We ran DFT-r2SCAN on Ba24Pt3Ti20GeO72 in P3m1 and found that its formation enthalpy is -3.2 eV atom⁻¹.

We ran r2SCAN+rVV10 on the (100) surface of HfRh3B in Pm-3m and found that its surface energy per unit area is 2.6 J/m^2.

We ran r2SCANh on Ga24TiSi7C8N24 in Cm and found that its cell volume per atom is 11 Å^3/atom.

When CaAgAsO₄ in No. 63 is calculated with G0W0@r2SCAN (with r2SCAN's spin-orbit coupling added), the calculated minimum direct band gap (G0W0+SOC) is 4.62 eV and the calculated G0W0+SOC direct–fundamental gap difference is 0.96 eV.

We ran DFT-r2SCAN on MgHfN₂(100) surface in No. 141 and found that its ionization potential (IP) is 4.1 eV.

We ran HSE06+D3 on Bi₂SeS₂ in No. 166 and found that its magnetic moment is 0.0 μB/atom.

When a neutral Zr vacancy defect (VZr) in Zr₃SnO₈ in No. 1 (under zirconium-rich conditions) is calculated with DFT-r2SCAN, the E_form is 15.3 eV.

When Li₂CuCo₂O₆ in No. 12 is calculated with r2SCAN+U, the formation enthalpy is -1.3 eV atom⁻¹.

When Fe₅SiB₂ in No. 140 is calculated with DFT-r2SCAN, the ρ is 6.94 g/cm³, the decomposition energy (negative if stable) is -3 meV atom⁻¹, the cohesive energy per atom is 5.31 eV atom⁻¹ and the total density of states (TDOS) at E_F is 0.52 per eV per atom.

We ran G0W0 with spin-orbit coupling on ordered Ga₀.₁₂₅Al₀.₈₇₅N in No. 8 and found that its calculated bandgap energy is 5.9 eV.

We ran DFT-HSE06 on Y₅Ir₂O₁₂ in No. 12 and found that its calculated smallest direct band-gap energy E_g,dir is 0.74 eV.

When ScHf₅N₄ in No. 12 is calculated with DFT-PBEsol, the cell volume per atom is 14 Å^3/atom.

When LaPt₇ in No. 225 (NM calculation) is calculated with DFT-r2SCAN, the formation enthalpy is -0.4 eV atom⁻¹.

When the (011) surface of UMoC2 in Pnma is calculated with DFT-r2SCAN, the work function is 2.5 eV.

We ran DFT-r2SCAN on Sc₂Mg₂Cu in No. 139 and found that its shear modulus G is 34 GPa and its Young's modulus (Y) is 86 GPa.

When Au₃HfTe₄ in No. 12 is calculated with DFT-r2SCAN, the shear modulus G is 9 GPa and the Young's modulus (Y) is 24 GPa.